First-principles data

Task: estimate the HISS result for CuZn5 (R32).
Answer: mean density of states in a window of roughly ±0.2 eV centred on EF 0.140 states/eV per atom, shear modulus (VRH average) 53.54 GPa, E_VRH 135.4 GPa, elastic constant C11 153.3 GPa, elastic constant C12 61.86 GPa and elastic constant C13 63.91 GPa

Q: What does HSE06 give for Ag2TlGaSSe3 (P1)?
A: The calculated minimum direct energy gap is 0.817 eV and the directional harmonic mean hole mass ⟨1/mh*⟩⁻¹ is 0.260 m₀.

Q: What does bond-order (force field) give for wurtzite ZnTe (P6_3mc) (under biaxial strain of -0.75% in the (10-10) plane)?
A: The elastic strain energy is 0.888 meV/atom and the average in-plane normal stress (+ tensile, − compressive) is -0.699 GPa.

Q: What does r²SCAN give for HfZr3C2N2 (Cmmm)?
A: The electron-phonon interaction constant lambda is 0.481 and the average distance an electron travels between collisions at 300 K is 8.866 nm.